First-principles data

tetragonal Co<sub>2</sub>Ni<sub>2</sub>GeSi (No. 99) / HISS / calculated VBM–CBM gap 0.0 eV
monoclinic Ag<sub>2</sub>Cu<sub>3</sub>NiSn<sub>2</sub> intermetallic (No. 6) / LDA / calculated VBM–CBM gap 0.0 eV
Ir3AgCu2 (P3m1), +1% biaxial strain in the (10-10) plane, other dimensions held / r²SCAN-L / calculated VBM–CBM gap 0.0 eV
orthorhombic Sc<sub>4</sub>BiS<sub>3</sub> (scandium bismuth sulfide) (No. 47) / r2SCAN / calculated VBM–CBM gap 0.0 eV
trigonal FePb<sub>2</sub>C<sub>6</sub>N<sub>6</sub> (No. 147) / r2SCAN / calculated VBM–CBM gap 3.8 eV
TaPt3 (Pm-3m), +2% biaxial strain in the (110) plane, other dimensions held / optB88-vdW / calculated VBM–CBM gap 0.0 eV
triclinic Ag<sub>4</sub>Tl<sub>4</sub>S<sub>6</sub>TeSe (No. 1), +2.4% strain applied along the [001] axis / HSE06 / calculated VBM–CBM gap 0.3 eV
A15 Mo3Pt (Pm-3n) / LAK / calculated VBM–CBM gap 0.0 eV; vs measured: band gap = 0 eV (A15, a metal, no gap)
tetragonal BeMg<sub>3</sub>Te<sub>4</sub> (beryllium magnesium telluride) (No. 115) / EV93 / calculated VBM–CBM gap 2.8 eV
tetragonal VMnPd<sub>6</sub> intermetallic (No. 123) / PBEsol+DMFT / calculated VBM–CBM gap 0.0 eV
ScRhSnAl4 (P4/mmm), -1% biaxial strain in the (100) plane / HISS / calculated VBM–CBM gap 0.0 eV
tetragonal Ta<sub>5</sub>Cr<sub>3</sub> intermetallic (No. 123), lattice fixed to that of Ta<sub>5</sub>Mo<sub>3</sub> / PBEsol+DMFT / calculated VBM–CBM gap 0.0 eV
rhombohedral PdAu<sub>2</sub>AgIn<sub>2</sub> intermetallic (No. 160) / HSE06 / calculated VBM–CBM gap 0.0 eV
PbFCl-type NdSF / HSE06+SOC / calculated VBM–CBM gap 2.0 eV; vs measured: optical gap = 2.6 eV (tetragonal, PbFCl type, diffuse reflectance)
monoclinic SnPtS<sub>2</sub>Te<sub>2</sub> (No. 10) / HSE06 / calculated VBM–CBM gap 0.7 eV
tetragonal BaLa<sub>2</sub>MgS<sub>5</sub> (barium lanthanum magnesium sulfide) (No. 140), +1% strain applied along the [110] axis / r2SCAN / calculated VBM–CBM gap 1.8 eV
tetragonal Rb<sub>2</sub>CdGeSe<sub>4</sub> (No. 82) / TPSSh / calculated VBM–CBM gap 2.4 eV
trigonal MoTi<sub>3</sub>S<sub>4</sub>Se<sub>4</sub> (No. 156) / HSE06 / calculated VBM–CBM gap 0.0 eV
trigonal Na<sub>2</sub>IrF<sub>6</sub> (sodium iridium fluoride) (No. 162), at p = 2.5 GPa / HISS / calculated VBM–CBM gap 3.3 eV
orthorhombic CH<sub>3</sub>SiNO (No. 62) / LDA / calculated VBM–CBM gap 5.4 eV
Mg12Zn2In3Ga (P-6), +1% biaxial strain in the (10-10) plane / PBEsol / calculated VBM–CBM gap 0.0 eV
Nb2SSeTe2 (P3m1, trigonal), P3m1 configuration, 10% heteroatomic pairs / optPBE-vdW / calculated VBM–CBM gap 0.0 eV
Ba3CaHf2S8 (P-3m1) / M05-2X / calculated VBM–CBM gap 5.5 eV
PbHfSiO5 (C2/c), -0.75% biaxial strain in the (100) plane / LDA / calculated VBM–CBM gap 3.4 eV